Calculated properties

| Formula | Symmetry | Theory | Result |
|---|---|---|---|
| Sc10Sn4N3 | I4/mmm | r2SCAN | N 2p electron count per atom (filled states) 4.2; nitrogen 2p band centre (filled states only, Fermi level at zero) -4.74 eV |
| NiRh2Pt6 | C2/m | r2SCAN | Ni 3d electron count per atom (filled states) 8.7; nickel 3d band centre (filled states only, Fermi level at zero) -2.21 eV; Rh 4d electron count per atom (filled states) 8.2; rhodium 4d band centre (filled states only, Fermi level at zero) -2.80 eV; Pt 5d electron count per atom (filled states) 8.9; platinum 5d band centre (filled states only, Fermi level at zero) -3.61 eV |
| CsBaF3 | C2/c | r2SCAN | Cs 5p electron count per atom (filled states) 5.9; band center ε_5p − E_VBM of occupied Cs states -5.08 eV; Ba 5p electron count per atom (filled states) 5.9; band center ε_5p − E_VBM of occupied Ba states -8.44 eV; F 2p electron count per atom (filled states) 5.8; band center ε_2p − E_VBM of occupied F states -0.67 eV |
| YFe2SiP | I4mm | r2SCAN | P 3p electron count per atom (filled states) 3.8; phosphorus 3p band centre (filled states only, Fermi level at zero) -4.93 eV |
| LaY3Pt2 | Pmc21 | r2SCAN | La 5d electron count per atom (filled states) 2.3; lanthanum 5d band centre (filled states only, Fermi level at zero) -1.89 eV; La 4f electron count per atom (filled states) 0.2; lanthanum 4f band centre (filled states only, Fermi level at zero) -2.05 eV; Y 4d electron count per atom (filled states) 2.0; yttrium 4d band centre (filled states only, Fermi level at zero) -1.92 eV |
| FeCuSb | P4/nmm | r2SCAN | Sb 5p electron count per atom (filled states) 3.8; antimony 5p band centre (filled states only, Fermi level at zero) -3.89 eV |
| TaCoNiRh | Pmmm | r2SCAN | Ta 5d electron count per atom (filled states) 3.9; tantalum 5d band centre (filled states only, Fermi level at zero) -3.67 eV; Co 3d electron count per atom (filled states) 7.8; cobalt 3d band centre (filled states only, Fermi level at zero) -2.17 eV; Ni 3d electron count per atom (filled states) 8.8; nickel 3d band centre (filled states only, Fermi level at zero) -2.39 eV |
| SrCaCu(PO4)2 | P-1 | r2SCAN+U | Cu 3d electron count per atom (filled states) 9.2; band center ε_3d − E_VBM of occupied Cu states -3.16 eV; P 3p electron count per atom (filled states) 1.0; band center ε_3p − E_VBM of occupied P states -4.82 eV; O 2p electron count per atom (filled states) 5.1; band center ε_2p − E_VBM of occupied O states -2.58 eV |
| MnAl3 | Pmmn | r2SCAN | Mn 3d electron count per atom (filled states) 5.9; manganese 3d band centre (filled states only, Fermi level at zero) -2.45 eV; Al 3p electron count per atom (filled states) 2.3; aluminum 3p band centre (filled states only, Fermi level at zero) -4.41 eV |
| Ti2Ru | I4/mmm | r2SCAN | Ti 3d electron count per atom (filled states) 2.9; titanium 3d band centre (filled states only, Fermi level at zero) -1.54 eV; Ru 4d electron count per atom (filled states) 7.4; ruthenium 4d band centre (filled states only, Fermi level at zero) -2.74 eV |
| LaPtCuGa2 | P4/nmm | r2SCAN | La 5d electron count per atom (filled states) 2.1; lanthanum 5d band centre (filled states only, Fermi level at zero) -2.57 eV; La 4f electron count per atom (filled states) 0.2; lanthanum 4f band centre (filled states only, Fermi level at zero) -1.88 eV; Pt 5d electron count per atom (filled states) 8.9; platinum 5d band centre (filled states only, Fermi level at zero) -3.57 eV |
| Ca3Nd2UN6 | C2/m | r2SCAN | N 2p electron count per atom (filled states) 4.2; band center ε_2p − E_VBM of occupied N states -1.30 eV |
| In12Sn3Sb | P4/mmm | r2SCAN | In 5s electron count per atom (filled states) 1.3; indium 5s band centre (filled states only, Fermi level at zero) -4.54 eV; In 5p electron count per atom (filled states) 1.7; indium 5p band centre (filled states only, Fermi level at zero) -3.74 eV; Sn 5s electron count per atom (filled states) 1.6; tin 5s band centre (filled states only, Fermi level at zero) -6.57 eV |
| Sr3UO2(TeO3)4 | C2/c | r2SCAN | U 6d electron count per atom (filled states) 1.7; band center ε_6d − E_VBM of occupied U states -3.49 eV; U 5f electron count per atom (filled states) 2.5; band center ε_5f − E_VBM of occupied U states -1.95 eV; Te 5s electron count per atom (filled states) 1.3; band center ε_5s − E_VBM of occupied Te states -7.72 eV |
| Sc3Rh2PdGa3 | P-62m | r2SCAN | Sc 3d electron count per atom (filled states) 1.8; scandium 3d band centre (filled states only, Fermi level at zero) -2.19 eV; Rh 4d electron count per atom (filled states) 8.4; rhodium 4d band centre (filled states only, Fermi level at zero) -2.60 eV; Pd 4d electron count per atom (filled states) 9.2; palladium 4d band centre (filled states only, Fermi level at zero) -3.80 eV |
| Na4Al3Ge3O12I | P-43n | r2SCAN | O 2p electron count per atom (filled states) 5.2; band center ε_2p − E_VBM of occupied O states -2.41 eV; I 5p electron count per atom (filled states) 5.7; band center ε_5p − E_VBM of occupied I states -0.03 eV |
| MoCr2PtN | P4/mmm | r2SCAN | N 2p electron count per atom (filled states) 4.1; nitrogen 2p band centre (filled states only, Fermi level at zero) -6.42 eV |
| RaCuFeCmO5 | P4mm | r2SCAN+U | Cu 3d electron count per atom (filled states) 9.2; band center ε_3d − E_VBM of occupied Cu states -4.37 eV; Fe 3d electron count per atom (filled states) 5.8; band center ε_3d − E_VBM of occupied Fe states -6.05 eV; Cm 6d electron count per atom (filled states) 1.2; centroid of the occupied Cm 6d PDOS (VBM set to zero) -3.92 eV |
| C4H10O | P1 | r2SCAN+rVV10 | C 2p electron count per atom (filled states) 3.1; band center ε_2p − E_VBM of occupied C states -3.70 eV; H 1s electron count per atom (filled states) 0.7; band center ε_1s − E_VBM of occupied H states -4.06 eV; O 2p electron count per atom (filled states) 4.8; band center ε_2p − E_VBM of occupied O states -3.01 eV |
| LaPdPt2Ga2 | P-3m1 | r2SCAN | Pt 5d electron count per atom (filled states) 8.9; platinum 5d band centre (filled states only, Fermi level at zero) -3.68 eV; Ga 4s electron count per atom (filled states) 1.2; gallium 4s band centre (filled states only, Fermi level at zero) -7.05 eV; Ga 4p electron count per atom (filled states) 2.1; gallium 4p band centre (filled states only, Fermi level at zero) -3.70 eV |
| CaMn(PO4)2 | C2/m | r2SCAN+U | Mn 3d electron count per atom (filled states) 4.8; band center ε_3d − E_VBM of occupied Mn states -4.39 eV; P 3p electron count per atom (filled states) 1.0; band center ε_3p − E_VBM of occupied P states -5.15 eV; O 2p electron count per atom (filled states) 5.0; band center ε_2p − E_VBM of occupied O states -2.99 eV |
| Hf2Ta4Ge3C3 | C2/c | r2SCAN | Hf 5d electron count per atom (filled states) 3.1; Ta 5d electron count per atom (filled states) 3.9; tantalum 5d band centre (filled states only, Fermi level at zero) -3.69 eV; Ge 4s electron count per atom (filled states) 1.4; germanium 4s band centre (filled states only, Fermi level at zero) -9.22 eV; Ge 4p electron count per atom (filled states) 2.8 |
| C8H24N4P4 | I41/a | r2SCAN+rVV10 | N 2p electron count per atom (filled states) 4.4; band center ε_2p − E_VBM of occupied N states -2.49 eV |
| La5PdIn4 | P4/mmm | r2SCAN | La 5d electron count per atom (filled states) 2.1; lanthanum 5d band centre (filled states only, Fermi level at zero) -1.77 eV; La 4f electron count per atom (filled states) 0.1; lanthanum 4f band centre (filled states only, Fermi level at zero) -1.24 eV; Pd 4d electron count per atom (filled states) 9.2; palladium 4d band centre (filled states only, Fermi level at zero) -3.25 eV |